Simulation summary

Within r2SCAN meta-GGA, BaYCuS3 (space group Cmcm) is found to have a C11 of 126 GPa, a C12 of 38.6 GPa, a C13 of 24.3 GPa, a C22 of 88.0 GPa, a C23 of 33.5 GPa and a C33 of 122 GPa.
Within r2SCAN meta-GGA, La4Ni3Cu (space group Pmm2, No. 25) is found to have a C11 of 75.4 GPa, a C12 of 39.8 GPa, a C13 of 45.1 GPa, a C22 of 77.4 GPa, a C23 of 53.9 GPa and a C33 of 53.6 GPa.